We ran r²SCAN+rVV10 on the reaction O-Fe(acac)2* + H2O → O-Fe(OH)(acac)* + Hacac (co-reactant's ligand exchange; following O-H* + Fe(acac)3 → O-Fe(acac)2* + Hacac; the grafted Fe is bonded to one O of the surface) on hydroxylated α-cristobalite SiO2(101) with 4.9 single silanols per nm² (1.63 nm² slab cell) and found that its Bader charge on the reacting Fe atom in the transition state is 1.92 e.